Simulation summary

An In atom (bonded to 5 O; 3.48 Å from the defect) at an O vacancy (charge +2; the missing O was bonded to 2 In and 1 Ga; nearest metals In at 2.3 Å, Ga at 2.3 Å, In at 2.4 Å, Ga at 3.2 Å and In at 3.4 Å) in amorphous In-Ga oxide (In:Ga = 3:1) was studied in HSE06 on r2SCAN geometries (remark: such values missed their lab check, which had only other elements; a learned potential made the glass; includes a lasting rearrangement of the glass), where its C_Q (e²qQ/h) of ¹¹⁵In equals -153 MHz.

Within HSE06 on r2SCAN geometries, an In atom (bonded to 6 O; to 5 O without the defect; 2.51 Å from the defect) at interstitial H (charge -1; as a hydroxyl; nearest metals Ga at 2.3 Å, Ga at 2.4 Å, In at 2.5 Å, Ga at 2.6 Å and In at 2.9 Å) in amorphous oxide with a metal composition of In:Ga:Zn = 1:2:1 (remark: such values missed their lab check, which had only other elements; a learned potential made the glass; metals trap two of the electrons, and in HSE06 such forms are almost never as stable as charge +1; includes a lasting rearrangement of the glass) is found to have a C_Q (e²qQ/h) of ¹¹⁵In of 241 MHz.

Within r2SCAN meta-GGA, an In atom (bonded to 5 O; 2.99 Å from the defect) at interstitial H (charge +1; as a hydroxyl; nearest metals Ga at 2.2 Å, Ga at 2.4 Å, Zn at 2.5 Å, In at 3.0 Å and In at 3.0 Å) in amorphous oxide with a metal composition of In:Ga:Zn = 3:2:1 (remark: such values missed their lab check, which had only other elements; a learned potential made the glass) is found to have a C_Q (e²qQ/h) of ¹¹⁵In of 257 MHz and a ηQ of 0.43.

An In atom (bonded to 6 O; 3.88 Å from the defect) at an O vacancy (charge +2; the missing O was bonded to 1 In and 2 Ga; nearest metals Ga at 2.2 Å, Ga at 2.3 Å, In at 2.5 Å, Ga at 2.8 Å and Ga at 3.6 Å) in amorphous oxide of In and Ga in the atomic ratio 1:1 was studied in HSE06 on r2SCAN geometries (remark: such values missed their lab check, which had only other elements; a learned potential made the glass), where its C_Q (e²qQ/h) of ¹¹⁵In equals 194 MHz.

Within r2SCAN with semicore states, an In atom (bonded to 6 O at 2.05 to 2.38 Å) in glassy In₂O₃ (defect-free, quenched sample 6) (remark: such values missed their lab check, which had only other elements; a learned potential made the glass) is found to have a C_Q (e²qQ/h) of ¹¹⁵In of -271 MHz.

An In atom (bonded to 6 O; 3.75 Å from the defect) at an O vacancy (charge 0; the missing O was bonded to 4 In; nearest metals In at 1.7 Å, In at 2.0 Å, In at 2.5 Å, In at 2.9 Å and Zn at 3.7 Å) in amorphous oxide with a metal composition of In:Ga:Zn = 10:1:1 was studied in HSE06 on r2SCAN geometries (remark: such values missed their lab check, which had only other elements; a learned potential made the glass), where its C_Q (e²qQ/h) of ¹¹⁵In equals 258 MHz.

An In atom (bonded to 6 O at 2.10 to 2.31 Å) in amorphous oxide of In and Zn in the atomic ratio 1:2 (defect-free, quenched sample 5) was studied in LAK on r2SCAN geometries (remark: such values missed their lab check, which had only other elements; a learned potential made the glass), where its C_Q (e²qQ/h) of ¹¹⁵In equals -170 MHz.

An In atom (bonded to 6 O at 2.07 to 2.29 Å) in amorphous In-Zn oxide (In:Zn = 2:1) (defect-free, quenched sample 8) was studied in LAK on r2SCAN geometries (remark: such values missed their lab check, which had only other elements; a learned potential made the glass), where its C_Q (e²qQ/h) of ¹¹⁵In equals 143 MHz.

An In atom (bonded to 4 O at 2.05 to 2.10 Å) in amorphous oxide with a metal composition of In:Ga:Zn = 3:1:1 (defect-free, quenched sample 5) was studied in r2SCAN with semicore states (remark: such values missed their lab check, which had only other elements; a learned potential made the glass), where its C_Q (e²qQ/h) of ¹¹⁵In equals 250 MHz.

An In atom (bonded to 5 O and 1 H; to 5 O without the defect; 1.88 Å from the defect) at an O vacancy holding two H (charge 0; as two H on metals; the missing O was bonded to 1 In and 2 Ga; nearest metals Ga at 2.0 Å, Ga at 2.1 Å, In at 2.4 Å, In at 2.9 Å and Ga at 3.6 Å) in amorphous In-Ga oxide (In:Ga = 2:1) was studied in r2SCAN meta-GGA (remark: such values missed their lab check, which had only other elements; a learned potential made the glass; the sign means little, as η is near 1), where its C_Q (e²qQ/h) of ¹¹⁵In equals 195 MHz and its ηQ equals 0.94.

Within r2SCAN with semicore states, an In atom (bonded to 6 O at 2.09 to 2.40 Å) in amorphous oxide of In and Zn in the atomic ratio 5:1 (defect-free, quenched sample 5) (remark: such values missed their lab check, which had only other elements; a learned potential made the glass) is found to have a C_Q (e²qQ/h) of ¹¹⁵In of -232 MHz.

An In atom (bonded to 5 O; 3.33 Å from the defect) at an O vacancy (charge 0; the missing O was bonded to 2 In and 1 Ga; nearest metals Ga at 1.6 Å, In at 1.8 Å, In at 2.5 Å, In at 3.3 Å and In at 3.5 Å) in amorphous oxide with a metal composition of In:Ga:Zn = 4:1:1 was studied in r2SCAN meta-GGA (remark: such values missed their lab check, which had only other elements; a learned potential made the glass), where its C_Q (e²qQ/h) of ¹¹⁵In equals -241 MHz and its ηQ equals 0.73.

An In atom (bonded to 5 O at 2.06 to 2.22 Å) in amorphous In-Ga oxide (In:Ga = 1:2) (defect-free, quenched sample 5) was studied in r2SCAN with semicore states (remark: such values missed their lab check, which had only other elements; a learned potential made the glass; the sign means little, as η is near 1), where its C_Q (e²qQ/h) of ¹¹⁵In equals -147 MHz.

Within LAK on r2SCAN geometries, an In atom (bonded to 6 O; 3.05 Å from the defect) at interstitial H (charge -1; as H on metal; nearest metals Ga at 1.6 Å, Ga at 2.3 Å, Ga at 2.5 Å, Ga at 2.7 Å and Ga at 3.0 Å) in amorphous oxide with a metal composition of In:Ga:Zn = 2:3:1 (remark: such values missed their lab check, which had only other elements; a learned potential made the glass; usually not the lowest form at this charge; the sign means little, as η is near 1) is found to have a C_Q (e²qQ/h) of ¹¹⁵In of 237 MHz.

An In atom (bonded to 5 O; 2.74 Å from the defect) at an O vacancy (charge 0; the missing O was bonded to 2 In and 1 Ga; nearest metals In at 1.5 Å, Ga at 1.7 Å, Zn at 2.5 Å, In at 2.7 Å and Ga at 3.0 Å) in low-density a-InGaZnO₄ (ρ = 4.75 g/cm³) was studied in HSE06 on r2SCAN geometries (remark: such values missed their lab check, which had only other elements; a learned potential made the glass; includes a lasting rearrangement of the glass), where its C_Q (e²qQ/h) of ¹¹⁵In equals 408 MHz.